Formula  Symmetry  Method  Result  experiment
Sc3AlH  Pm-3m  r2SCAN  density 3.10 g/cm³; energy above competing phases 68 meV/atom; cohesive energy 3.99 eV/atom; states at Fermi level 0.60 per eV per atom  -
AgHgAuS2  C2/c  r2SCAN+rVV10  density 8.59 g/cm³; cohesive energy 2.90 eV/atom  -
HgPo  P6₃/mmc  r2SCAN+rVV10  density 11.27 g/cm³; cohesive energy 1.54 eV/atom; states at Fermi level 0.459 per eV per atom  HgPo (halite type, Fm-3m): density = 11.1 g/cm³
CsKTeS₂  Cmc2₁  r2SCAN+rVV10  density 3.74 g/cm³; energy above competing phases 8 meV/atom; cohesive energy 3.08 eV/atom  -
NaLi₃PdH₄  P4̄3m  r2SCAN  density 2.16 g/cm³; energy above competing phases 54 meV/atom; cohesive energy 2.51 eV/atom  -
Fr3BP2  P21/c  r2SCAN+rVV10  density 5.17 g/cm³; energy above competing phases 17 meV/atom  -
delafossite CuAlO2  R-3m  r2SCAN  density 5.14 g/cm³; energy above competing phases -29 meV/atom; cohesive energy 5.58 eV/atom  density = 5.06 g/cm³ (delafossite)
Lu3Ir3H  Pmmm  r2SCAN+rVV10  density 16.16 g/cm³; cohesive energy 6.45 eV/atom; states at Fermi level 0.222 per eV per atom  -
Ba₂LaGaO₅  Ima2  r2SCAN  density 6.39 g/cm³; energy above competing phases -14 meV/atom; cohesive energy 5.74 eV/atom  -
RaSrHf₂O₆  Cmcm  r2SCAN  density 8.81 g/cm³; energy above competing phases 23 meV/atom; cohesive energy 6.89 eV/atom  -
defect stannite ZnGa₂S₄  -  r2SCAN  density 3.80 g/cm³; energy above competing phases 8 meV/atom; cohesive energy 3.59 eV/atom  ZnGa2S4 (phase not stated): density = 3.8 g/cm³ (defect chalcopyrite structure uncertain)
ferroelectric RbH₂PO₄  Fdd2  r2SCAN+rVV10  density 2.93 g/cm³; energy above competing phases -16 meV/atom; cohesive energy 4.55 eV/atom  RbH2PO4 (tetragonal, I-42d): density = 2.8 g/cm³ (single crystal, 298 K)